Calculated properties

MgYSn₂ intermetallic (I4/mmm); r²SCAN+D3(BJ)+SOC; electronic DOS in a window of about ±0.2 eV centered on the Fermi energy: 0.417 states/eV per atom; average electron speed at the Fermi level: 6.748 10⁵ m/s
YHf₂B₆ (yttrium hafnium boride) (P6/mmm); DFT (PBEsol); volume: 10 Å³/atom
potassium metagallate (KGaO₂) (Pna2₁); HISS (remark: without LO-TO splitting); highest-frequency Γ mode without LO–TO splitting: 838 cm⁻¹
BaSrAsBr (R3m); r2SCAN meta-GGA; lattice parameter a: 4.665 Å; c-axis lattice parameter: 22.95 Å; ρ: 4.374 g/cc; mean nearest-neighbour (NN) spacing: 3.205 Å; avg. distance from As to its 6 NNs: 3.157 Å
MoIr₃ intermetallic (P6₃/mmc), +1.2% (11-20) biaxial strain; DFT (PBEsol); electronic DOS in a window of about ±0.2 eV centered on the Fermi energy: 0.599 states/eV per atom; strain-induced change in total energy: 9.542 meV atom⁻¹; average in-plane stress (tensile positive): 8.845 GPa
Ca2AgY (P4mm); PET-OMAD-S (machine-learned potential); elastic stiffness coefficient c44: 19.30 GPa; Poisson's ratio (Voigt–Reuss–Hill average): 0.265; longitudinal acoustic velocity (polycrystalline average): 3.750 km s⁻¹; shear sound speed (polycrystalline): 2.121 km s⁻¹; elastic Debye temperature θD: 224.3 K
CoSnF₆ (cobalt tin fluoride) (R-3); HSE06 hybrid DFT; maximum atom-resolved spin moment: 2.791 Bohr magnetons
AuIrS₂ (gold iridium sulfide) (R-3m); HSE06 hybrid DFT; lattice parameter a: 3.590 Å; c-axis lattice parameter: 20.67 Å; ρ: 9.787 g/cc; mean nearest-neighbour (NN) spacing: 2.318 Å
BaAuGaGe₂ (barium gold gallium germanide) (I-4m2); PET-MAD-S 1.6 (machine-learned potential); elastic stiffness coefficient c44: 28.48 GPa; Poisson's ratio (Voigt–Reuss–Hill average): 0.330; longitudinal acoustic velocity (polycrystalline average): 3.355 km s⁻¹; shear sound speed (polycrystalline): 1.690 km s⁻¹; elastic Debye temperature θD: 199.4 K
SrSc2TiO6 (P-3m1); r2SCAN meta-GGA (remark: doubtful); direction-averaged hole mass mh (harmonic mean): 1.605 m_e
Na₂SnBr₄ (sodium tin bromide) (Cmmm); DFT (PBEsol); bulk elastic modulus: 13 GPa
Y₆TeS₁₂ (R-3); HSE06 hybrid DFT (remark: doubtful); direction-averaged hole mass mh (harmonic mean): 2.477 m_e